Computed values

r2SCAN run on tetragonal N5Ta4 in I4/m, no. 87 finished: theoretical density = 13.12 g/cm3, energy above the convex hull of competing phases = 52 meV/atom, cohesion energy = 7.47 eV per atom, electronic DOS g(E_F) = 0.16 per eV per atom
r²SCAN+rVV10 run on monoclinic Cu2GeHgSe3Te in Cm, no. 8 finished: theoretical density = 6.56 g/cm3, energy above the convex hull of competing phases = 27 meV/atom, cohesion energy = 3.18 eV per atom
r²SCAN+rVV10 run on monoclinic Ag2S3SnTeZn in Cm, no. 8 finished: theoretical density = 5.30 g/cm3, energy above the convex hull of competing phases = 80 meV/atom, cohesion energy = 3.29 eV per atom
LDA run on hexagonal CaNi2Si in P63/mmc, no. 194 finished: theoretical density = 4.87 g/cm3, energy above the convex hull of competing phases = -7 meV/atom, electronic DOS g(E_F) = 0.55 per eV per atom
r2SCAN run on ε1-Cu3Ge in Pmmn finished: theoretical density = 8.84 g/cm3, energy above the convex hull of competing phases = 15 meV/atom, cohesion energy = 3.88 eV per atom, electronic DOS g(E_F) = 0.26 per eV per atom
r2SCAN run on Mg2PN3 in Cmc21 finished: theoretical density = 3.12 g/cm3, energy above the convex hull of competing phases = -244 meV/atom, cohesion energy = 4.65 eV per atom
r2SCAN run on orthorhombic Ru2SiY2 in Immm, no. 71 finished: theoretical density = 6.93 g/cm3, energy above the convex hull of competing phases = 56 meV/atom, cohesion energy = 5.71 eV per atom, electronic DOS g(E_F) = 0.75 per eV per atom
r2SCAN run on tetragonal AuCu4Ga3Hg8S16 in I-4, no. 82 finished: theoretical density = 6.50 g/cm3, energy above the convex hull of competing phases = 51 meV/atom, cohesion energy = 2.82 eV per atom, electronic DOS g(E_F) = 0.25 per eV per atom
r2SCAN run on magnetoplumbite-type Co12O19Sr finished: theoretical density = 6.13 g/cm3, energy above the convex hull of competing phases = 3 meV/atom, cohesion energy = 4.97 eV per atom
r2SCAN run on hexagonal Cu72OsSi23 in P-6m2, no. 187 finished: theoretical density = 8.02 g/cm3, energy above the convex hull of competing phases = 63 meV/atom, cohesion energy = 4.15 eV per atom, electronic DOS g(E_F) = 0.28 per eV per atom
r²SCAN+rVV10 run on monoclinic Bi2Ca in C2/m, no. 12 finished: theoretical density = 7.53 g/cm3, energy above the convex hull of competing phases = 117 meV/atom, cohesion energy = 2.96 eV per atom, electronic DOS g(E_F) = 0.35 per eV per atom
r²SCAN+rVV10 run on CuAu-type BiNa finished: theoretical density = 6.95 g/cm3, energy above the convex hull of competing phases = -50 meV/atom, cohesion energy = 2.23 eV per atom, electronic DOS g(E_F) = 0.32 per eV per atom; vs experimental value: density 6.65 g/cm³ (X-ray)